DFT results

formula, case, functional, remark, result
[Mn(NO₃)(H₂O)₅]⁺ dissolved in water, "octahedral, sextet, ligand bound by 1 O; ligand, in any protonation state: nitrate", ωB97M-V/SMD//B3LYP-D4 with no outer waters, -, q_IAO(Mn) 1.47 e; q_IAO(NO₃ ligand) -0.84 e; average IAO charge per water ligand 0.07 e; most positive IAO partial charge among the hydrogen atoms 0.436 e; Mn atomic spin density 4.81
aqueous [Mn(HO2)(H2O)5]²⁺, "octahedral, quintet, ligand bound by 1 O, protonated at O; ligand, in any protonation state: peroxide", ωB97M-V/SMD//B3LYP-D4 with no outer waters, spin-contaminated, q_IAO(Mn) 1.67 e; q_IAO(HO₂ ligand) -0.31 e; average IAO charge per water ligand 0.13 e; most positive IAO partial charge among the hydrogen atoms 0.450 e; Mn atomic spin density 4.14
aqueous [Mn(C2H8N2)(H2O)4]²⁺, "octahedral, sextet, ligand bound by 2 amine N; ligand, in any protonation state: ethylenediamine", ωB97M-V/SMD//B3LYP-D4 with no outer waters, -, q_IAO(Mn) 1.44 e; intrinsic atomic orbital charge on the ethylenediamine ligand 0.23 e; average IAO charge per water ligand 0.08 e; most positive IAO partial charge among the hydrogen atoms 0.433 e; Mn atomic spin density 4.81